reaction CHCCHC* → 2 CHC* on Ni/Si-terminated NiSi(010) (axes b < a < c)
functional: rev-vdW-DF2
remark: the surface itself rearranges
transition-state C–C bond length for the bond being broken: 2.35 Å
rigid-slab imaginary frequency at the first-order saddle point, given as a positive number: 326 cm⁻¹
net QTAIM charge on the adsorbate in the transition state: -2.53 e
change in forward activation energy on including zero-point energy: -0.10 eV

reaction cyclo[CCCCHCH]* → CCHCHCC* on Al-terminated D023-ZrAl3(110)
functional: rev-vdW-DF2
transition-state C–C bond length for the bond being broken: 2.38 Å
rigid-slab imaginary frequency at the first-order saddle point, given as a positive number: 196 cm⁻¹
net QTAIM charge on the adsorbate in the transition state: -3.36 e
change in forward activation energy on including zero-point energy: -0.07 eV

ring-opening reaction of cyclo[CCCHCHCHCH]* to adsorbed CCHCHCHCHC over Ir(100)
functional: rev-vdW-DF2
transition-state C–C bond length for the bond being broken: 2.22 Å
rigid-slab imaginary frequency at the first-order saddle point, given as a positive number: 465 cm⁻¹
net QTAIM charge on the adsorbate in the transition state: -0.50 e
change in forward activation energy on including zero-point energy: -0.10 eV

the reaction CHC* → CH* + C* on Mo/Si-terminated tetragonal MoSi2(110)
functional: rev-vdW-DF2
transition-state C–C bond length for the bond being broken: 1.96 Å
rigid-slab imaginary frequency at the first-order saddle point, given as a positive number: 389 cm⁻¹
net QTAIM charge on the adsorbate in the transition state: -2.87 e
change in forward activation energy on including zero-point energy: -0.04 eV